Calculated properties

Crystal  Symmetry  System  Method  Remark  Result
CdI2-type TiTe2  -  -  vdW-DF2  -  D(E) averaged from about 0.2 eV below to about 0.2 eV above E_F 0.559 states/eV per atom; mean carrier speed at the Fermi energy 2.478 10⁵ m/s
orthorhombic Ru2AgCu3  Amm2  +3% uniaxial strain along [001], other dimensions held  rMS-RPBEl  -  D(E) averaged from about 0.2 eV below to about 0.2 eV above E_F 1.143 states/eV per atom
tetragonal Au2CuIn  P4/mmm  -  r2SCAN+SOC  -  D(E) averaged from about 0.2 eV below to about 0.2 eV above E_F 0.284 states/eV per atom; mean carrier speed at the Fermi energy 11.61 10⁵ m/s
orthorhombic Sn5Pb2Si3  Imm2  +0.5% biaxial strain in the (001) plane  PBEsol  -  D(E) averaged from about 0.2 eV below to about 0.2 eV above E_F 0.174 states/eV per atom; strain-induced change in total energy 0.271 meV/atom; avg. in-plane stress (+ = tension) 0.298 GPa
hexagonal TaCoRu  P6_3/mmc  -  PBEsol  -  D(E) averaged from about 0.2 eV below to about 0.2 eV above E_F 0.666 states/eV per atom; Hill-averaged shear modulus G_H 113.1 GPa; E_VRH 299.4 GPa; polycrystalline Poisson's ratio ν (Hill average) 0.324; polycrystalline longitudinal sound velocity 5.558 km/s; v_t (polycrystal) 2.838 km/s
ZrV3C2N2  P-6m2  -  PBEsol  -  D(E) averaged from about 0.2 eV below to about 0.2 eV above E_F 0.712 states/eV per atom; spin polarization around the Fermi energy 31.70 %; largest local magnetic moment (spin contribution) 0.452 μB
cubic Ca6Al2O  Fm-3m  -  r²SCAN  -  D(E) averaged from about 0.2 eV below to about 0.2 eV above E_F 1.011 states/eV per atom; elastic constant C11 31.23 GPa; elastic constant C12 41.38 GPa; elastic constant C44 35.81 GPa
trigonal AgAuNiSb  P3m1  -  r2SCAN-L  -  D(E) averaged from about 0.2 eV below to about 0.2 eV above E_F 0.472 states/eV per atom; mean carrier speed at the Fermi energy 5.626 10⁵ m/s
A15 Mo3Ge  Pm-3n  -  HSE06  doubtful  D(E) averaged from about 0.2 eV below to about 0.2 eV above E_F 0.438 states/eV per atom
orthorhombic CaPtInSn  Cmc2_1  at 2 GPa  PBEsol  -  D(E) averaged from about 0.2 eV below to about 0.2 eV above E_F 0.338 states/eV per atom; Hill-averaged shear modulus G_H 40.17 GPa; E_VRH 104.7 GPa; polycrystalline Poisson's ratio ν (Hill average) 0.302; polycrystalline longitudinal sound velocity 3.968 km/s; v_t (polycrystal) 2.112 km/s
Sr2Pt3LiAs4  P-4m2  on the lattice of Sr2Pt3LiSb4  r2SCAN+SOC  doubtful  D(E) averaged from about 0.2 eV below to about 0.2 eV above E_F 0.399 states/eV per atom
tetragonal HfPd8  I4/mmm  -  mBEEF  -  D(E) averaged from about 0.2 eV below to about 0.2 eV above E_F 0.899 states/eV per atom
tetragonal Cu2Te  P4/nmm  -  vdW-DF3-opt2  -  D(E) averaged from about 0.2 eV below to about 0.2 eV above E_F 0.280 states/eV per atom; ΔE relative to C2/m 77.30 meV/atom
orthorhombic Ca2IrRhZn4  Amm2  -  r²SCAN  -  D(E) averaged from about 0.2 eV below to about 0.2 eV above E_F 0.390 states/eV per atom
hexagonal CoPtCu6  P-6m2  on the lattice of CoPtNi6  r2SCAN+rVV10  -  D(E) averaged from about 0.2 eV below to about 0.2 eV above E_F 0.519 states/eV per atom; spin polarization around the Fermi energy -39.06 %; largest local magnetic moment (spin contribution) 1.848 μB
tetragonal VMo5Sn2  P-4m2  -  TM  -  D(E) averaged from about 0.2 eV below to about 0.2 eV above E_F 0.579 states/eV per atom
NaAg3HfO4  P-43m  -  PBEsol  -  D(E) averaged from about 0.2 eV below to about 0.2 eV above E_F 0.203 states/eV per atom
hexagonal Rh5Pt  P-62m  -  r2SCAN+SOC  -  D(E) averaged from about 0.2 eV below to about 0.2 eV above E_F 1.749 states/eV per atom
MgRhCo2C  P4/mmm  +0.75% biaxial strain in the (001) plane  LDA  doubtful: the smearing may have much effect on the result  D(E) averaged from about 0.2 eV below to about 0.2 eV above E_F 0.923 states/eV per atom; spin polarization around the Fermi energy -19.83 %; largest local magnetic moment (spin contribution) 0.275 μB; MAE per atom (> 0 for easy axis) -0.006 meV/atom; volumetric magnetocrystalline anisotropy K_mc (positive for easy axis, negative for easy plane) -0.078 MJ/m³; orbital part of the moment on the most strongly magnetic element 0.003 μB
rhombohedral Ge4Si3C  R3m  +3% biaxial strain in the (11-20) plane  GFN1-xTB (tight binding)  -  D(E) averaged from about 0.2 eV below to about 0.2 eV above E_F 0.139 states/eV per atom; strain-induced change in total energy 10.42 meV/atom; avg. in-plane stress (+ = tension) 2.241 GPa
hexagonal MnNi6Hg  P-6m2  -  r2SCAN-L  -  D(E) averaged from about 0.2 eV below to about 0.2 eV above E_F 0.856 states/eV per atom; spin polarization around the Fermi energy -54.77 %; largest local magnetic moment (spin contribution) 3.655 μB
Zr3Ti2VNi2  C2  -  r²SCAN  -  D(E) averaged from about 0.2 eV below to about 0.2 eV above E_F 1.142 states/eV per atom
SrNi2In2  C2/m  -  r²SCAN  -  D(E) averaged from about 0.2 eV below to about 0.2 eV above E_F 0.634 states/eV per atom; Hill-averaged shear modulus G_H 27.87 GPa; E_VRH 72.51 GPa; polycrystalline Poisson's ratio ν (Hill average) 0.301; polycrystalline longitudinal sound velocity 3.805 km/s; v_t (polycrystal) 2.031 km/s
hexagonal Y6FeBi2  P-62m  -  r²SCAN  -  D(E) averaged from about 0.2 eV below to about 0.2 eV above E_F 0.871 states/eV per atom; largest local magnetic moment (spin contribution) 2.710 μB
Nb2GaC MAX phase  -  +2.4% uniaxial strain along [11-20]  r²SCAN  -  D(E) averaged from about 0.2 eV below to about 0.2 eV above E_F 0.437 states/eV per atom; strain-induced change in total energy 6.248 meV/atom; uniaxial stress (tension positive) 5.676 GPa
cubic Ba2TiMoO6  Fm-3m  -  r²SCAN  -  D(E) averaged from about 0.2 eV below to about 0.2 eV above E_F 0.350 states/eV per atom; Hill-averaged shear modulus G_H 107.9 GPa; E_VRH 270.9 GPa; elastic constant C11 325.1 GPa; elastic constant C12 114.1 GPa; elastic constant C44 109.6 GPa
rhombohedral SnSbAs2  R3m  -  HSE06  -  D(E) averaged from about 0.2 eV below to about 0.2 eV above E_F 0.479 states/eV per atom; mean carrier speed at the Fermi energy 6.632 10⁵ m/s
tetragonal Hf5Fe4Au  P4/mmm  -  HSE06  -  D(E) averaged from about 0.2 eV below to about 0.2 eV above E_F 0.266 states/eV per atom
tetragonal LaIr2Zn2  I4/mmm  -  LAK  -  D(E) averaged from about 0.2 eV below to about 0.2 eV above E_F 0.491 states/eV per atom
Ag2Te2Se  C2/m  -1.5% biaxial strain in the (001) plane  LDA  -  D(E) averaged from about 0.2 eV below to about 0.2 eV above E_F 0.528 states/eV per atom
tetragonal TaAg3  P4/nmm  -  r²SCAN  -  D(E) averaged from about 0.2 eV below to about 0.2 eV above E_F 0.424 states/eV per atom
rhombohedral Nb2Co3Cu  R-3m  -  HSE12  -  D(E) averaged from about 0.2 eV below to about 0.2 eV above E_F 0.380 states/eV per atom; Hill-averaged shear modulus G_H 117.5 GPa; E_VRH 298.1 GPa; elastic constant C11 365.2 GPa; elastic constant C12 110.6 GPa; elastic constant C13 140.7 GPa